DFT results

According to r²SCAN, the (121) surface of YMoO3 (Pnma) has an ionization energy of 3.5 eV. According to r²SCAN, the trirutile LiNbWO₆ (001) surface has an ionization energy of 6.8 eV. According to r²SCAN, the hexagonal La₃BeAlS₇ (101̄0) surface (P6₃, No. 173) has an ionization energy of 6.0 eV. According to r²SCAN+rVV10, the rhombohedral MgZnTeSe (112̄0) surface (R3m, No. 160) has an ionization energy of 5.7 eV. According to r²SCAN, the chalcopyrite In₀.₅Ga₀.₅P (110) surface has an ionization energy of 5.5 eV. At the r²SCAN level, the (011) surface of Ba3Ge2B6O16 (P-1) shows an ionization energy of 6.5 eV. At the r²SCAN level, the (112) surface of La2MgGeO6 (P21/c) shows an ionization energy of 6.4 eV. At the r²SCAN level, the orthorhombic ordered SnTe₀.₇₅S₀.₂₅ (010) surface (Pmn2₁, No. 31) shows an ionization energy of 4.4 eV. According to r²SCAN, the (011) surface of In3AsO7 (C2221) has an ionization energy of 6.9 eV. According to r²SCAN+rVV10, the monoclinic GeSiTe₃ (001) surface (C2/c, No. 15) has an ionization energy of 5.4 eV. At the r²SCAN level, the orthorhombic LiBiO₂ (101) surface (Pbcm, No. 57) shows an ionization energy of 4.4 eV. At the r²SCAN+rVV10 level, the (102̄) surface of realgar (As₄S₄) (P2₁/c, No. 14) shows an ionization energy of 5.9 eV.